Calculated properties

RPBE ΔSCF on r2SCAN+rVV10 geometries predicts that a surface Rh atom (bonded to 9 Rh, and to Si of the adsorbate; 0.1 Å above the adsorbate-free surface's top heavy atom; one of 3 alike) beside reacted SiI4 (split into ISi (on Rh) and 3 × I (on Rh)) on bare Rh(111) slab (1.01 nm⁻² coverage) (remark: its lab check passed, but had no case like this; other products may be lower) has a Rh 3d5/2 core-level binding energy (CLBE, Fermi-level reference, aligned to one measured peak) of 306.89 eV and a Rh 3d5/2 chemical shift referenced to the substrate's own Rh 3d5/2 line of -0.33 eV.